DFT results

We ran PBEsol on HSE06 geometries on As_N-F_N in gallium(III) nitride (charge +1, spin 1/2, about C1 symmetry, nucleus: Ga with 2 N at 1.92 Å and 1 As at 2.28 Å, with the most spin) (remark: this charge is never the stable one) and found that its CQ(⁶⁹Ga) is 36.9 MHz and its site spin magnetisation (Voronoi-cell integration) is 0.284 electrons.
When Al_Ga-Ca_Ga in beta-gallium(III) oxide (charge +1, spin 1, on the Ga site with 6 O at a mean 2.00 Å and the Ga site with 6 O at a mean 2.00 Å, about C1 symmetry, nucleus: Ga with 6 O at 1.93 to 2.07 Å, 2.07 Å from the atom with the most spin) is calculated with PBEsol on HSE06 geometries, the CQ(⁶⁹Ga) is 10.4 MHz and the site spin magnetisation (Voronoi-cell integration) is -0.004 electrons.